Simulation summary

Nb6WAl (Pm-3), neutral W vacancy, 32-atom cell
functional: OFR2
DOS near E_F (about ±0.4 eV): 0.961 states/eV per atom

NaCl-type cadmium selenide, Au_{Cd}, 1/16 substitution
functional: DFT (r2SCAN)
cell length a: 5.703 Å
change in average atomic volume: 0.402 %